Simulation summary

Be3ZnSe4 (space group P-43m); MACE-MPA-0 (machine-learned potential); ΔH_f: -0.76 eV atom⁻¹
tetragonal Ag₂Zr₂Zn (space group I4/mmm, no. 139); r2SCAN+rVV10 (remark: doubtful: it includes the strain energy of another functional's geometry); ΔH_f: -0.12 eV atom⁻¹
InSiCN (space group P3m1); r2SCAN meta-GGA; ΔH_f: -0.20 eV atom⁻¹
orthorhombic MgPtPdGa (space group Pmmm, no. 47); HSE06 hybrid DFT (remark: doubtful: it includes the strain energy of another functional's geometry); ΔH_f: -0.88 eV atom⁻¹
Ti2NbCu3 (space group P-6m2); vdW-DF3-opt1 (remark: doubtful: it includes the strain energy of another functional's geometry); ΔH_f: 0.14 eV atom⁻¹
rhombohedral LaNiAl₄Ge₂ (space group R3̄m, no. 166); MACE-MPA-0 (machine-learned potential); ΔH_f: -0.49 eV atom⁻¹
tetragonal LaBiO₂I₂ (space group P4mm, no. 99); HSE06 hybrid DFT; ΔH_f: -2.01 eV atom⁻¹
trigonal Zn₆S₂SeTe₃ (space group P3m1, no. 156); r2SCAN meta-GGA; ΔH_f: -0.69 eV atom⁻¹